When La_Mg[0] (next to 2 Cu, 5 La, 4 Mg and 1 Pt) in Mg4La2PtCu [#38] (vs. pure elements, 32 atoms/cell) is calculated with AM05 (remark: doubtful: it includes the strain energy of another functional's geometry), the formation enthalpy is 0.68 eV. We ran r2SCAN on Co_In in wurtzite indium mononitride (1-in-18 replacement) and found that its substitution energy is 1.86 eV. When ordered Zr2.5Ti0.5TaN [#139] is calculated with HSE06, the formation energy per atom is -0.71 eV atom⁻¹. When In_Y (site 3 of 3) in Y5ScN6 [#12] (1-in-15 replacement) is calculated with HSE06, the computed largest gap near EF is 1.302 eV and the computed HOMO-LUMO energy gap ΔEHL is 1.302 eV. When HfMoGa6 [P4/mmm] is calculated with v2-sregTM, the electronic DOS in a window of about ±0.4 eV centered on the Fermi energy is 0.406 states/eV per atom. We ran HSE06 on Pt_Ni (site 1 of 3) in Ni7Sn [#187] (1-in-21 replacement) (remark: doubtful) and found that its substitution energy is -0.48 eV. We ran PBEsol on PtPd2Cu9 [#123] and found that its electronic DOS in a window of about ±0.4 eV centered on the Fermi energy is 0.428 states/eV per atom. When the (100) face of BaMgAsF [#129] (8.7 Å thick) is calculated with r2SCAN+SOC, the VBM depth below vacuum is 3.82 eV. When V_Hf[0] (site 1 of 3) in Hf3TaAl2C2 [#156] (vs. pure elements, 32 atoms/cell) is calculated with SCAN (remark: doubtful: it includes the strain energy of another functional's geometry), the formation enthalpy is 4.63 eV. We ran r2SCAN on the (110) face of LiMgPtSb [#216] (4.6 Å thick) and found that its electronic DOS in a window of about ±0.2 eV centered on the Fermi energy is 0.285 states/eV per atom. We ran LDA on a neutral Co vacancy in CaCo2As2 [I4/mmm] (25-atom cell) and found that its electronic DOS in a window of about ±0.4 eV centered on the Fermi energy is 0.767 states/eV per atom, its spin polarization ratio near the Fermi energy is -1.95 %, its total magnetization of the cell is 4.098 Bohr magnetons and its largest atomic spin magnetic moment is 0.591 Bohr magnetons. When MnIrCoSi [#44] is calculated with HSE06, the electronic DOS in a window of about ±0.4 eV centered on the Fermi energy is 0.188 states/eV per atom, the spin polarization ratio near the Fermi energy is 66.91 % and the largest atomic spin magnetic moment is 3.761 Bohr magnetons. We ran r2SCAN on MnCN2 (manganese(II) carbodiimide) [#166] and found that its largest atomic spin magnetic moment is 4.346 Bohr magnetons. We ran rVV10 on a sheet of InTaOBr4 [#5] (4-layer stack) and found that its avg. NN distance rNN is 2.511 Å, its vertical height h between the lowest and highest atoms is 22.47 Å and its average interlayer spacing is 6.262 Å. When Hg2SeS [Cm] is calculated with LDA (remark: doubtful: it includes the strain energy of another functional's geometry), the formation energy per atom is -0.24 eV atom⁻¹. When the (11-20) face of CoAg3Cu2 [#156] (4.1 Å thick) is calculated with BEEF-vdW, the work function φ is 4.51 eV. When the (001) surface of Sc2TiNbGe2 [P-4m2] (22.0 Å film) is calculated with r2SCAN+SOC, the electronic DOS in a window of about ±0.2 eV centered on the Fermi energy is 0.654 states/eV per atom. We ran r2SCAN on LiScTi2O6 [#26] (remark: doubtful) and found that its mh* (harmonic average over directions) is 2.040 m_e. We ran r2SCAN+D3(BJ) on the (001) face of Ba2NbN3 [#15] (6.6 Å thick) and found that its VBM depth below vacuum is 3.52 eV. When a neutral Sn interstitial in La12AlSn3 [P4/mmm] (32-atom cell, from the pure elements) is calculated with PBEsol, the formation enthalpy is 1.16 eV. When Ce2O2S [#164] is calculated with r2SCAN+D3(BJ) (remark: doubtful: the average over energy may be far from the value at the Fermi level itself, and can even change the other way), the spin polarization ratio near the Fermi energy is 98.78 %. When Ge substituting for C in B6C [R-3m] (1 in 8) is calculated with r2SCAN+D3(BJ)-ATM, the substitution energy is 1.35 eV. When a sheet of Sn5GeS6 is calculated with PBE0@PBE (remark: doubtful), the CBM depth below vacuum is 2.53 eV. When Mn_Ni in V6IrNi [#200] (1-in-4 replacement) is calculated with r2SCAN, the unit cell dimension a is 4.701 Å, the mean distance between the dopant and its 12 nearest neighbours is 2.600 Å and the relative change in mean atomic volume is 0.060 %.